Bi₄Pd₃La₃ in I4̄3d | r²SCAN+rVV10 | bare intraband plasma frequency ħω_p 1.63 eV | lowest plasmon energy 12.30 eV | opaque-surface solar absorptance α_sol 52 % | T_vis of a 10 nm film 29 % | ⟨ε_2^inter⟩ (800–2500 nm) 25
Nb₆Si₅ in Ibam | r²SCAN | bare intraband plasma frequency ħω_p 2.55 eV | smallest eigenvalue of the unscreened plasma frequency tensor 2.00 eV | lowest plasmon energy 20.84 eV | opaque-surface solar absorptance α_sol 43 % | T_vis of a 10 nm film 22 % | bandwidth of hyperbolic dispersion 0.00 eV
AuPdCa₂ in Fm3̄m | r²SCAN | bare intraband plasma frequency ħω_p 5.67 eV | lowest plasmon energy 7.73 eV | −ε_1/ε_2 at 633 nm 1.3 | opaque-surface solar absorptance α_sol 33 % | T_vis of a 10 nm film 45 % | ⟨ε_2^inter⟩ (800–2500 nm) 16
As₈Se₃ in R3̄m | r²SCAN+rVV10 | bare intraband plasma frequency ħω_p 1.52 eV | smallest eigenvalue of the unscreened plasma frequency tensor 1.34 eV | opaque-surface solar absorptance α_sol 45 % | T_vis of a 10 nm film 12 % | bandwidth of hyperbolic dispersion 0.00 eV | ⟨ε_2^inter⟩ (800–2500 nm) 19
Pd₈P₂S in C2/m | r²SCAN | bare intraband plasma frequency ħω_p 3.61 eV | smallest eigenvalue of the unscreened plasma frequency tensor 2.69 eV | lowest plasmon energy 17.42 eV | −ε_1/ε_2 at 633 nm 0.10 | opaque-surface solar absorptance α_sol 43 % | T_vis of a 10 nm film 31 %
ZnPt₂Ti in I4/mmm | r²SCAN | bare intraband plasma frequency ħω_p 2.40 eV | smallest eigenvalue of the unscreened plasma frequency tensor 2.06 eV | lowest plasmon energy 12.86 eV | opaque-surface solar absorptance α_sol 45 % | T_vis of a 10 nm film 15 % | bandwidth of hyperbolic dispersion 0.00 eV
Ga₃ZnAg₄La₂ in P4̄m2 | r²SCAN | bare intraband plasma frequency ħω_p 4.28 eV | smallest eigenvalue of the unscreened plasma frequency tensor 3.64 eV | lowest plasmon energy 11.62 eV | −ε_1/ε_2 at 633 nm 0.57 | opaque-surface solar absorptance α_sol 35 % | T_vis of a 10 nm film 34 %
Ga₂Cu₃Ni in C2/m | r²SCAN | bare intraband plasma frequency ħω_p 6.36 eV | smallest eigenvalue of the unscreened plasma frequency tensor 5.48 eV | lowest plasmon energy 15.11 eV | −ε_1/ε_2 at 633 nm 0.39 | opaque-surface solar absorptance α_sol 30 % | T_vis of a 10 nm film 27 %
IrCo₂Hf in P4/mmm | r²SCAN | bare intraband plasma frequency ħω_p 3.39 eV | smallest eigenvalue of the unscreened plasma frequency tensor 1.84 eV | lowest plasmon energy 16.36 eV | opaque-surface solar absorptance α_sol 43 % | T_vis of a 10 nm film 13 % | bandwidth of hyperbolic dispersion 0.00 eV
ZrSiSb in P4/nmm | r²SCAN | bare intraband plasma frequency ħω_p 4.34 eV | smallest eigenvalue of the unscreened plasma frequency tensor 2.55 eV | lowest plasmon energy 17.55 eV | opaque-surface solar absorptance α_sol 50 % | T_vis of a 10 nm film 21 % | bandwidth of hyperbolic dispersion 0.00 eV
In₄RhMg₃ in I4/mmm | r²SCAN | bare intraband plasma frequency ħω_p 6.14 eV | smallest eigenvalue of the unscreened plasma frequency tensor 4.41 eV | lowest plasmon energy 12.19 eV | −ε_1/ε_2 at 633 nm 0.49 | opaque-surface solar absorptance α_sol 28 % | T_vis of a 10 nm film 18 %
LaMgAg2Au4 in R-3m | r²SCAN | bare intraband plasma frequency ħω_p 5.11 eV | smallest eigenvalue of the unscreened plasma frequency tensor 3.79 eV | −ε_1/ε_2 at 633 nm 0.73 | opaque-surface solar absorptance α_sol 31 % | T_vis of a 10 nm film 28 % | bandwidth of hyperbolic dispersion 0.00 eV
SrAg3Si in P4/nmm | r²SCAN | bare intraband plasma frequency ħω_p 4.75 eV | smallest eigenvalue of the unscreened plasma frequency tensor 4.16 eV | lowest plasmon energy 8.15 eV | −ε_1/ε_2 at 633 nm 0.16 | opaque-surface solar absorptance α_sol 40 % | T_vis of a 10 nm film 25 %
Y2Ir2Cu in Immm | r²SCAN | bare intraband plasma frequency ħω_p 3.96 eV | smallest eigenvalue of the unscreened plasma frequency tensor 3.77 eV | lowest plasmon energy 13.15 eV | opaque-surface solar absorptance α_sol 46 % | T_vis of a 10 nm film 29 % | bandwidth of hyperbolic dispersion 0.00 eV
Ga₅Zn₃La₂ in P4̄m2 | r²SCAN | bare intraband plasma frequency ħω_p 3.72 eV | smallest eigenvalue of the unscreened plasma frequency tensor 2.97 eV | lowest plasmon energy 13.23 eV | −ε_1/ε_2 at 633 nm 0.16 | opaque-surface solar absorptance α_sol 36 % | T_vis of a 10 nm film 17 %
NiCo₂La₄ in I4̄2d | r²SCAN | bare intraband plasma frequency ħω_p 1.59 eV | smallest eigenvalue of the unscreened plasma frequency tensor 1.35 eV | lowest plasmon energy 10.28 eV | −ε_1/ε_2 at 633 nm 0.32 | opaque-surface solar absorptance α_sol 37 % | T_vis of a 10 nm film 18 %
SnAgPtRh in F4̄3m | r²SCAN | bare intraband plasma frequency ħω_p 5.87 eV | lowest plasmon energy 15.51 eV | −ε_1/ε_2 at 633 nm 0.24 | opaque-surface solar absorptance α_sol 41 % | T_vis of a 10 nm film 33 % | ⟨ε_2^inter⟩ (800–2500 nm) 20
CuRhCoTi in Pmmm | r²SCAN | bare intraband plasma frequency ħω_p 3.75 eV | smallest eigenvalue of the unscreened plasma frequency tensor 2.91 eV | lowest plasmon energy 11.45 eV | opaque-surface solar absorptance α_sol 38 % | T_vis of a 10 nm film 8 % | bandwidth of hyperbolic dispersion 0.00 eV
CuRhNi₂Sc₄ in R3̄m | r²SCAN | bare intraband plasma frequency ħω_p 5.02 eV | smallest eigenvalue of the unscreened plasma frequency tensor 4.97 eV | lowest plasmon energy 13.09 eV | −ε_1/ε_2 at 633 nm 0.41 | opaque-surface solar absorptance α_sol 40 % | T_vis of a 10 nm film 47 %
Sc2AlB2 in Cmmm | r²SCAN | bare intraband plasma frequency ħω_p 3.88 eV | smallest eigenvalue of the unscreened plasma frequency tensor 3.25 eV | lowest plasmon energy 17.71 eV | opaque-surface solar absorptance α_sol 50 % | T_vis of a 10 nm film 28 % | bandwidth of hyperbolic dispersion 0.00 eV
Ni₂NbHfSi₄ in P4mm | r²SCAN | bare intraband plasma frequency ħω_p 2.75 eV | smallest eigenvalue of the unscreened plasma frequency tensor 2.29 eV | lowest plasmon energy 19.27 eV | opaque-surface solar absorptance α_sol 45 % | T_vis of a 10 nm film 21 % | bandwidth of hyperbolic dispersion 0.00 eV
Au₂AgGeSe₄ in I222 | r²SCAN+rVV10 | bare intraband plasma frequency ħω_p 1.65 eV | smallest eigenvalue of the unscreened plasma frequency tensor 1.58 eV | lowest plasmon energy 13.94 eV | opaque-surface solar absorptance α_sol 70 % | T_vis of a 10 nm film 55 % | bandwidth of hyperbolic dispersion 0.00 eV
AlPd₆Te in P4/mmm | r²SCAN | bare intraband plasma frequency ħω_p 3.19 eV | smallest eigenvalue of the unscreened plasma frequency tensor 2.18 eV | −ε_1/ε_2 at 633 nm 0.13 | opaque-surface solar absorptance α_sol 39 % | T_vis of a 10 nm film 17 % | bandwidth of hyperbolic dispersion 0.00 eV
HfZrFeCo in F-43m | r²SCAN | bare intraband plasma frequency ħω_p 4.69 eV | lowest plasmon energy 14.58 eV | opaque-surface solar absorptance α_sol 47 % | T_vis of a 10 nm film 20 % | ⟨ε_2^inter⟩ (800–2500 nm) 17